Calculated properties

[HSE06 hybrid DFT] trigonal V3OI7 in P3m1: calculated monolayer bandgap Eg = 1.26 eV
[HSE06 hybrid DFT] HfSnS3 in Pnma, interstitial H: charge-state transition level (+1/-1) referenced to the VBM = 1.34 eV, charge-state transition level (+1/-1) under the CBM = 0.33 eV
[r2SCAN+rVV10] rhombohedral Ba2SeI2 in R-3m: convex hull distance ΔE_hull = 81 meV atom⁻¹, atomisation energy per atom = 4.15 eV atom⁻¹, D_calc = 4.56 g/cm^3, SOC-corrected formation energy = -2.124 eV atom⁻¹
[r2SCAN with HSE06 band edges] wolframite-type MgMoO4 in P2/c, Co on Mg's site (remark: further charges may be stable): full width at half maximum of the emission band at 300 K for electron capture at charge +1 = 0.55 eV
[DD-RSH-CAM] orthorhombic WMoS4 in Amm2, rhenium atom occupying a molybdenum lattice site: charge-state transition level (+1/0) referenced to the VBM = 1.12 eV, charge-state transition level (+1/0) under the CBM = 0.46 eV
[r2SCAN with HSE06 band edges] cubic TiSiO4 in F-43m, nitrogen atom occupying an oxygen lattice site, at the chemical potential limit most favorable to the defect: defect formation energy of the +1 charge state for EF at the valence band edge = 1.41 eV, defect formation energy of the 0 charge state for EF at the valence band edge = 2.67 eV, defect formation energy of the -1 charge state for EF at the valence band edge = 5.71 eV
[r2SCAN meta-GGA] Dy2Mo3Si4 in P21/c, (100) surface, ending in Si over Dy: work function Φ = 4.16 eV
[r2SCAN+rVV10 with HSE06 band edges] CdIn4As4S in R3m, F on S's site: charge-state transition level (+1/0) referenced to the VBM = 0.47 eV, charge-state transition level (+1/0) under the CBM = 0.00 eV
[r2SCAN+U] orthorhombic Ba6Mn5O16(010) in Cmce, top layer BaO (out of BaMnO), then MnO, 2 O, BaO, Mn (out of BaMnO) and BaO: E_surf = 0.79 J m⁻²
[r2SCAN meta-GGA] orthorhombic LaCo5P3 in Cmcm: nearest-neighbour Co–P distance = 2.15 Å, nearest-neighbour La–P distance = 3.08 Å
[HSE06 hybrid DFT] tetragonal rutile SnO2, titanium at an interstitial site: ZPL position for hole capture by a center of charge +3 = 1.82 eV, relaxation energy for hole capture in charge state +3 = 1.03 eV, average phonon energy for hole capture in charge state +3 = 72 meV, HR factor S, lower limit (h⁺ capture, charge state +3) = 14.3, classical energy barrier for hole capture by multiphonon emission at charge +3 = 0.15 eV, emission peak energy for radiative hole capture in charge state +3 = 0.79 eV
[r2SCAN with HSE06 band edges] orthorhombic Mg2InSbN4 in Pmn21, magnesium vacancy defect, assuming phase equilibrium with the bulk decomposition products (remark: further charges may be stable): defect formation energy of the -2 charge state for EF at the valence band edge = 8.82 eV